First-principles data

[PBE0] B2CaHfO6 [No. 146]: volume per atom = 11 Å³/atom